Calculated properties

In experiments on WSi2 (I4/mmm), the formation enthalpy is -91.8 kJ/mol. We ran PET-OMat-S (machine-learned potential) on C40 tungsten disilicide and found that its E<sub>f</sub> is -0.3 eV atom⁻¹. When germanium carbide (GeC) (#44) is calculated with PET-MAD-S 1.6 (machine-learned potential) (remark: doubtful: it includes the strain energy of another functional's geometry), the E<sub>f</sub> is 0.8 eV atom⁻¹. We ran r2SCAN meta-GGA on ordered Pb<sub>2</sub>SnSe<sub>0.5</sub>S<sub>0.5</sub>Te<sub>2</sub> (#8) and found that its E<sub>f</sub> is -0.5 eV atom⁻¹. We ran PET-OMat-S (machine-learned potential) on TlBi (#216) and found that its E<sub>f</sub> is 0.2 eV atom⁻¹. We ran RPBE on AuCuSn<sub>8</sub> (#21) and found that its E<sub>f</sub> is 0.0 eV atom⁻¹. When ordered ZnSe<sub>0.125</sub>S<sub>0.375</sub>Te<sub>0.5</sub> (#119) is calculated with PET-OMAD-S (machine-learned potential), the E<sub>f</sub> is -0.5 eV atom⁻¹. When YCI (C2/m) is calculated with DFT-LDA (remark: doubtful: it includes the strain energy of another functional's geometry), the E<sub>f</sub> is -1.1 eV atom⁻¹. When CoN (F-43m) is calculated with DFT (PBE) (remark: doubtful), the E<sub>f</sub> is 0.1 eV atom⁻¹. When ordered Sn<sub>0.5</sub>Si<sub>0.5</sub>O<sub>2</sub> (#7) is calculated with r2SCAN meta-GGA, the E<sub>f</sub> is -2.2 eV atom⁻¹. We ran vdW-DF-C09 on TiSnGe4O12 (C2) and found that its E<sub>f</sub> is -1.9 eV atom⁻¹. When TlAlBr<sub>4</sub> (#12) is calculated with rev-vdW-DF2, the E<sub>f</sub> is -1.2 eV atom⁻¹. When ScCuS<sub>2</sub> (#156) is calculated with DFT (PBEsol), the E<sub>f</sub> is -1.3 eV atom⁻¹.